Simulation summary

Calculations on Na8Ti3SnO12 in C2, No. 5 with DFT (PBEsol) (remark: doubtful: the cell and its end members may not have kept one structure) yield an excess enthalpy over a mechanical mixture of C2/c Na2TiO3 and C2/c Na2SnO3 of 15.17 meV/atom. With DFT (PBEsol), we obtain for Mg2Zn2S3Se in Cm, No. 8 (at a (10-10) biaxial strain of +1.6%, indices referred to the ordered structure's axes) an a-axis length of 6.707 angstrom, a cell length b of 3.984 angstrom and a c of 13.16 angstrom. Calculations on HfGeZrTiO8 in Pm, No. 6 with DFT (PBEsol) yield a reciprocal of the direction-averaged inverse hole effective mass of 1.830 m₀. Calculations on a neutral Ga-on-Sc antisite (site 2 of 2) in Sc2InGaO6 in Cm (30-atom cell) with PBE0+D3(BJ)-ATM yield a calculated max. energy gap near E_F of 5.265 eV and a calculated energy gap between occupied and unoccupied states of 5.265 eV. Calculations on MnAsPO6 in P312, No. 149 with DFT (PBE) yield a calculated band gap E_g of 1.19 eV. Experimentally, Fe (bcc, Im-3m) has a mean surface energy of 2.1 J/m². With EAM (force field), we obtain for the (111) surface of Fe in Fm-3m (3.9 Å film) a surface formation energy of 1.43 J/m². Calculations on Mo substituting for Zr in Hf3ZrN4 in Pm-3m (1 in 4) with DFT (PBE) yield a ΔE_sub of 2.96 eV. Calculations on P substituting for C (site 4 of 4) in Si7C4Ge3 in R3m (8.33% P) with DFT (PBE) yield an a-axis length of 3.395 angstrom, a c of 62.15 angstrom, a ⟨d_NN⟩ (dopant site, 4-fold coordination) of 2.303 angstrom and a volume change per atom of 4.279 %. With rev-vdW-DF2, we obtain for a neutral selenium-on-platinum antisite defect in ZrPtS2Se2 in P3m1, No. 156 (periodic cell with 24 atoms) a DOS near E_F (about ±0.4 eV) of 0.180 states/eV per atom. Calculations on the (001) surface of FeSi-type RuSi in P213 (4.7 Å film) with RPBE yield a work function φ of 4.47 eV. With r2SCAN meta-GGA, we obtain for InGa4P2Sb3 in Imm2, No. 44 (remark: doubtful: the gap is so narrow that the bands may be inverted) an electron band mass of 0.04 m₀. With DFT (PBEsol), we obtain for NaLi3Nb4N8 in R-3m, No. 166 a formation energy of -1.02 eV atom⁻¹. In experiments on bulk Si3N4 (amorphous), the band gap is 4.8 eV (photoelectron spectroscopy). Calculations on the (0001) β-trisilicon tetranitride surface (4.4 Å thin film) with r2SCAN meta-GGA yield a calculated band gap E_g of 1.57 eV. As measured, HfC (cubic, Fm-3m) has a density of 12.3 g/cm³ (293 K). Calculations on zinc blende hafnium monocarbide with DFT (PBE) yield an a-axis length of 5.053 angstrom, a density of 9.807 g/cm3, a mean nearest-neighbor separation of 2.188 angstrom and a minimum distance between any two atoms of 2.188 angstrom. With DFT (PBE), we obtain for HfZrVN3 in P3m1, No. 156 (remark: doubtful) a DOS near E_F (about ±0.2 eV) of 0.516 states/eV per atom, a Hill shear modulus of 150.8 GPa, an E_Hill of 378.4 GPa, a single-crystal elastic constant C11 of 439.0 GPa, a single-crystal elastic constant C12 of 143.1 GPa and a single-crystal elastic constant C13 of 183.3 GPa. With BLYP, we obtain for TiWAl6 in C2/m, No. 12 a DOS near E_F (about ±0.4 eV) of 0.299 states/eV per atom.